CaMgSi2O6 glass, reaction Ca-O + H2 → Ca-H + H-O of one molecule with one Ca-O bond, one typical bond of length 2.36 Å, attacked Ca linked to 6 O, leaving O linked to 1 Si, 1 Mg and 1 Ca making 104° and 129° with the bond by rev-vdW-DF2 on r2SCAN+rVV10 geometries (remark: barely checked against measurements; a learned potential made the glass; probably about 0.2 eV too low, to judge by coupled cluster on molecules; the search is unsure in glasses with a metal; the attacked bond doesn't fully break) => transition-state energy (relative to the free gas and the empty glass) 2.56 eV, activation barrier (from the molecule's lowest state beside the bond) 2.51 eV
Si2N2O glass, reaction Si-N + HCl → Si-Cl + H-N of one molecule with one Si-N bond, one scissile bond (1.87 Å) chosen for a low-lying product state, attacked Si centre bound to 1 O and 3 N, leaving-group N bound to 3 Si at 89° and 153° to the scissile bond by rev-vdW-DF2 on r2SCAN+rVV10 geometries (remark: barely checked against measurements; a learned potential made the glass; probably about 0.2 eV too low, to judge by coupled cluster on molecules) => transition-state energy (relative to the free gas and the empty glass) 1.48 eV, activation barrier (from the molecule's lowest state beside the bond) 1.26 eV
a-SiOₓ (x = 1.75, Si40O70 model), reaction Si-Si + HCl → Si-Cl + H-Si of one molecule with one Si-Si bond, a single Si–Si bond, 2.3 Å, chosen for a low product, whose attacked Si has 3 O and 1 Si nearest neighbours and whose leaving Si has 3 O and 1 Si at angles of 110°, 110° and 111° to it by PBE0-D3(BJ) on r2SCAN+rVV10 geometries (remark: barely checked against measurements; the glass is a bond-switching model; other bonds change too; probably about 0.2 eV too low, to judge by coupled cluster on molecules; the highest of 2 saddles) => transition-state energy (relative to the free gas and the empty glass) 2.07 eV, activation barrier (from the molecule's lowest state beside the bond) 2.50 eV
Hf2Si2O5N2 glass, reaction Hf-O + H2 → Hf-H + H-O of one molecule with one Hf-O bond, single 2.21 Å bond picked for low TS energy, attacked Hf 6-fold coordinated by O, leaving O 3-fold coordinated by Hf with its other bonds at 99° and 137° to this one by r2SCAN+rVV10 (remark: barely checked against measurements; a learned potential made the glass; other bonds change too; probably about 0.2 eV too low, to judge by coupled cluster on molecules; the search is unsure in glasses with a metal; the attacked bond doesn't fully break; a higher saddle may lie on the way) => transition-state energy (relative to the free gas and the empty glass) 0.68 eV, activation barrier (from the molecule's lowest state beside the bond) 0.91 eV
Si(100)-(2×1):Cl with one Cl on each dimer atom, etch step (*Ge)2(*SiCl)SiCl + Cl(g) → (*Ge)(*SiCl)SiCl2 + *Ge• (Cl• breaking the Si-Ge back bond, from the Si side; Ge in place of two of the site's Si neighbours), in-plane supercell area: 1.18 nm2 by RPBE//r2SCAN+rVV10 (remark: r2SCAN+rVV10 missed its lab check on barriers; semilocal DFT tends to lower or remove radicals' barriers; the saddle covers only part of the step; the saddle may be that of another motion; without the halogen atom's spin-orbit coupling) => transition-state energy (relative to the separated reactants) 0.10 eV
GeSe glass, reaction Ge-Ge + HF → Ge-F + H-Ge of one molecule with one Ge-Ge bond, selected typical bond: 2.5 Å, target Ge coordination: 2 Se and 2 Ge, leaving Ge coordination: 2 Se and 2 Ge, angles to the bond at the leaving atom: 92°, 99°, 144° by PBE0-D3(BJ) on r2SCAN+rVV10 geometries (remark: barely checked against measurements; a learned potential made the glass; probably about 0.2 eV too low, to judge by coupled cluster on molecules) => transition-state energy (relative to the free gas and the empty glass) 1.71 eV, activation barrier (from the molecule's lowest state beside the bond) 2.14 eV
amorphous GeS2, reaction S-S + NH3 → S-NH2 + H-S of one molecule with one S-S bond, lowest found in a search over such bonds by rev-vdW-DF2 on r2SCAN+rVV10 geometries (remark: barely checked against measurements; a learned potential made the glass; probably about 0.2 eV too low, to judge by coupled cluster on molecules) => transition-state energy (relative to the free gas and the empty glass) 0.51 eV
GeSe2 glass, reaction Ge-Se + HBr → Ge-Br + H-Se of one molecule with one Ge-Se bond, single typical site: bond length 2.36 Å, Ge under attack with 4 Se neighbors, departing Se with 2 Ge neighbors and a bond angle of 102° by rev-vdW-DF2 on r2SCAN+rVV10 geometries (remark: barely checked against measurements; a learned potential made the glass; probably about 0.2 eV too low, to judge by coupled cluster on molecules) => transition-state energy (relative to the free gas and the empty glass) 0.84 eV, activation barrier (from the molecule's lowest state beside the bond) 0.31 eV
a-Si3N4 surface at coverages of 4.3 nm⁻² for NH2 and 4.3 nm⁻² for NH, etch step (*N)3Si(NH2) + HF(g) + NH3(g) → (*N)3SiF + NH3(g) + NH3(g) (HF replacing NH2, with NH3 as the proton's relay), Si center with Si-N distances of 1.73, 1.73, 1.79 and 1.79 Å before reaction, 1.73 Å bond cleaved, 1.16 nm² simulation cell by rev-vdW-DF2//r2SCAN+rVV10 (remark: r2SCAN+rVV10 missed its lab check on barriers; its edge-sharing tetrahedra may be unusually reactive; one patch of a glass that a learned potential made; one site of one small amorphous model; the surface is metastable, as it has a lower form) => transition-state energy (relative to the separated reactants) -0.40 eV, reverse barrier (from the adsorbed products) 1.21 eV
Si0.5Ge0.5(100)-2×1 capped with one Cl per dimer atom, etch step (*Ge)(*Si)(*SiCl)GeCl + Cl(g) → (*Si)(*SiCl)GeCl2 + *Ge• (Cl• breaking the Ge-Ge back bond), at a site where one Ge atom starts bonded to Cl at 2.16, Si at 2.41, Si at 2.47, Ge at 2.44 Å, 1.22 nm² cell by rev-vdW-DF2//r2SCAN+rVV10 (remark: r2SCAN+rVV10 missed its lab check on barriers; its electronic state is in doubt; one random arrangement of the alloy; other bonds change too; semilocal DFT tends to lower or remove radicals' barriers; the saddle may be that of another motion; without the halogen atom's spin-orbit coupling) => transition-state energy (relative to the separated reactants) -0.41 eV
a-SiOCN (11 at.% H, Si40O40N18C10H14 supercell), reaction Si-C + CH3OH → Si-OCH3 + H-C of one molecule with one Si-C bond, at a representative 1.86 Å Si–C bond, attacked Si coordinated by 2 O, 1 N and 1 C, leaving C by 2 H and 2 Si at 109°, 110° and 112° to the bond by r2SCAN on r2SCAN+rVV10 geometries (remark: barely checked against measurements; the glass is a bond-switching model; probably about 0.2 eV too low, to judge by coupled cluster on molecules) => transition-state energy (relative to the free gas and the empty glass) 2.63 eV, activation barrier (from the molecule's lowest state beside the bond) 3.08 eV
H-Si(111) surface, reaction Cl(g) + H* → HCl(g) (abstraction by a radical) at a surface Si atom, computational cell spanning 1.15 nm^2 by HSE06-D3(BJ)//r2SCAN+rVV10 (remark: r2SCAN+rVV10 missed its lab check on barriers; a lower path may exist; a state is metallic, and so sensitive to the k-mesh; its electronic state is in doubt; other bonds change too) => transition-state energy (relative to the separated reactants) -0.67 eV, reverse barrier (from the adsorbed products) 0.70 eV
Zr2Al2O7 glass, reaction Al-O + H2 → Al-H + H-O of one molecule with one Al-O bond, at a 1.73 Å scissile bond chosen as representative, where the attacked aluminum has 4 O ligands and the leaving oxygen binds 2 Al and 1 Zr at 117° and 130° to the bond by rev-vdW-DF2 on r2SCAN+rVV10 geometries (remark: barely checked against measurements; a learned potential made the glass; other bonds change too; probably about 0.2 eV too low, to judge by coupled cluster on molecules; the search is unsure in glasses with a metal; the attacked bond doesn't fully break) => transition-state energy (relative to the free gas and the empty glass) 2.30 eV
TiN(111), Ti-terminated, no adsorbates, etch step CF4(g) → CF3 (on 3 Ti) + F (on 3 Ti) (CF4 breaking its C-F bond), in-plane supercell area: 0.93 nm2 by rev-vdW-DF2//r2SCAN+rVV10 (remark: not checked against measurements; r2SCAN+rVV10's magnetism here may be an artefact) => transition-state energy (relative to the separated reactants) 0.40 eV
bond-switching model of amorphous SiO2 at normal density, reaction Si-O + HCl → Si-Cl + H-O of one molecule with one Si-O bond, local geometry of one site selected for a low transition state: Si–O 1.62 Å, Si–O–Si 122°, 4 O nearest neighbours at the attacked Si, 2 Si at the leaving O by r2SCAN on r2SCAN+rVV10 geometries (remark: barely checked against measurements; the glass is a bond-switching model; probably about 0.2 eV too low, to judge by coupled cluster on molecules; the attacked bond doesn't fully break) => transition-state energy (relative to the free gas and the empty glass) 0.77 eV, activation barrier (from the molecule's lowest state beside the bond) 0.60 eV
hydrogenated amorphous silicon carbide (SiC:H) with 42% H (modelled as Si40C44H60), reaction Si-C + H2S → Si-SH + H-C of one molecule with one Si-C bond, at one 1.9 Å bond picked as typical, with the attacked Si bonded to 4 C, and the leaving C to 2 H and 2 Si at angles of 106°, 108° and 109° to the bond by r2SCAN on r2SCAN+rVV10 geometries (remark: barely checked against measurements; the glass is a bond-switching model; other bonds change too; probably about 0.2 eV too low, to judge by coupled cluster on molecules; the highest of 2 saddles) => transition-state energy (relative to the free gas and the empty glass) 3.92 eV, activation barrier (from the molecule's lowest state beside the bond) 3.08 eV
As2Se3 glass, reaction As-As + H2 → As-H + H-As of one molecule with one As-As bond, at one 2.54 Å bond picked for a low product, with the attacked As bonded to 2 Se and 1 As, and the leaving As to 2 Se and 1 As at angles of 84° and 114° to the bond by PBE0-D3(BJ) on r2SCAN+rVV10 geometries (remark: barely checked against measurements; a learned potential made the glass; probably about 0.2 eV too low, to judge by coupled cluster on molecules; a higher saddle may lie on the way) => transition-state energy (relative to the free gas and the empty glass) 2.05 eV, activation barrier (from the molecule's lowest state beside the bond) 2.05 eV
amorphous silicon nitride with excess silicon and 13 at.% incorporated H (SiN:H, simulated as Si52N56H16), reaction Si-H + H2 → Si-H + H2 of one molecule with one Si-H bond, one representative 1.48 Å bond, attacked Si coordinated by 1 H and 3 N, leaving H by 1 Si by r2SCAN on r2SCAN+rVV10 geometries (remark: barely checked against measurements; the glass is a bond-switching model; other bonds change too; probably about 0.2 eV too low, to judge by coupled cluster on molecules) => transition-state energy (relative to the free gas and the empty glass) 2.54 eV, activation barrier (from the molecule's lowest state beside the bond) 2.52 eV
amorphous SiO2 with one OH group to six Si (modelled as Si36O75H6), reaction Si-OH + CH3OH → Si-OCH3 + H2O of one molecule with one Si-OH bond, at one 1.62 Å bond picked for a low product, with the attacked Si bonded to 4 O, and the leaving O to 1 H and 1 Si at an angle of 115° to the bond by rev-vdW-DF2 on r2SCAN+rVV10 geometries (remark: barely checked against measurements; the glass is a bond-switching model; probably about 0.2 eV too low, to judge by coupled cluster on molecules) => transition-state energy (relative to the free gas and the empty glass) 0.94 eV, activation barrier (from the molecule's lowest state beside the bond) 1.54 eV
InGaZnO4 glass, reaction Zn-O + H2 → Zn-H + H-O of one molecule with one Zn-O bond, at one 1.99 Å bond picked for a low product, with the attacked Zn bonded to 4 O, and the leaving O to 1 Ga, 1 Zn and 1 In at angles of 100° and 116° to the bond by rev-vdW-DF2 on r2SCAN+rVV10 geometries (remark: barely checked against measurements; a learned potential made the glass; other bonds change too; probably about 0.2 eV too low, to judge by coupled cluster on molecules; the search is unsure in glasses with a metal; reducing the cations instead may be far more favourable; includes a lasting rearrangement of the glass) => transition-state energy (relative to the free gas and the empty glass) 1.33 eV
BPSG (Si28B6P4O75 model, Si:B:P = 14:3:2), reaction Si-O + H2S → Si-SH + H-O of one molecule with one Si-O bond, breaking one 1.6 Å bond picked to give a low-energy product, where the target Si has 4 bonds to O and the outgoing O has 1 to B and 1 to Si, meeting at 140° by PBE0-D3(BJ) on r2SCAN+rVV10 geometries (remark: barely checked against measurements; the glass is a bond-switching model; probably about 0.2 eV too low, to judge by coupled cluster on molecules) => transition-state energy (relative to the free gas and the empty glass) 2.05 eV, activation barrier (from the molecule's lowest state beside the bond) 2.43 eV
amorphous organosilicate dielectric (SiCOH) with a CH2 bridge fraction of 0.25 (model composition Si32C16O48H32), reaction Si-O + H2S → Si-SH + H-O of one molecule with one Si-O bond, scissile bond of 1.64 Å chosen to give a low-energy transition structure, attacked Si center bearing 3 O and 1 C, departing O 2-fold coordinated by Si with a bond angle of 135° by rev-vdW-DF2 on r2SCAN+rVV10 geometries (remark: barely checked against measurements; the glass is a bond-switching model; probably about 0.2 eV too low, to judge by coupled cluster on molecules) => transition-state energy (relative to the free gas and the empty glass) 1.30 eV, activation barrier (from the molecule's lowest state beside the bond) 1.39 eV
hydroxylated β-Ga2O3 substrate, (010) face, OH site density 5.8 nm^-2 (terminal) and 5.8 nm^-2 (bridging), reaction O-H* + Sn(OMe)4 → O-Sn(OMe)3* + MeOH (first ligand exchange), 1.37 nm² simulation cell by RPBE//r2SCAN+rVV10 (remark: r2SCAN+rVV10 missed its lab check on barriers; a higher saddle may lie on the way) => transition-state energy (relative to the separated reactants) -0.07 eV, reverse barrier (from the adsorbed products) 0.05 eV
Si4O5N2 glass, reaction Si-N + HBr → Si-Br + H-N of one molecule with one Si-N bond, one representative scissile bond of 1.73 Å making angles of 111° and 117° at N, first shells: 3 O and 1 N around the attacked Si, 3 Si around the leaving N by rev-vdW-DF2 on r2SCAN+rVV10 geometries (remark: barely checked against measurements; a learned potential made the glass; probably about 0.2 eV too low, to judge by coupled cluster on molecules; the highest of 2 saddles; the attacked bond doesn't fully break) => transition-state energy (relative to the free gas and the empty glass) 1.98 eV, activation barrier (from the molecule's lowest state beside the bond) 2.36 eV